Calculated properties

crystal  system  theory  remark  modification-induced vacuum level shift, measured against the potential deep inside the slab [eV]
MgO(111) (hydroxylated, initial bridging OH: 13.1 nm⁻², HCl adsorbed: 8.7 nm⁻²)  A = 0.92 nm² per surface cell  r2SCAN+rVV10  a rebuilt layer, which a real surface needn't reach  4.11
initially bare α-quartz SiO2(0001), closed by siloxane bridges, after replacing 3.5 O per nm² by S  A = 1.44 nm² per surface cell  rev-vdW-DF2//r2SCAN+rVV10  -  -0.07
rearranged, fluorinated (101̄0) surface of wurtzite ZnO with fluorine on it, after exchange of 0.7 oxygen atoms per square nanometer for 2 F each  A = 1.34 nm² per surface cell  r2SCAN+rVV10  -  0.02
rearranged, initially bare monoclinic ZrO₂(001) surface in which 2.8 O atoms per nm² have each been replaced by 2 Br  A = 1.07 nm² per surface cell  HSE06//r2SCAN+rVV10  a rebuilt layer, which a real surface needn't reach  0.24